Formula & Case & Theory & Cl-H distance in the transition state (breaking bond) [Å] & Magnitude of the transition state's imaginary frequency (rigid slab) [cm-1] & Net Bader charge on the adsorbate in the transition state [e] & Zero-point correction to the forward barrier [eV] \\
\hline
the reaction HCl* → Cl* + H* on Rh(211) precovered with 5.6 Cl per nm² & 1.07 nm² cell & rev-vdW-DF2 & 1.53 & 561 & -0.09 & -0.12 \\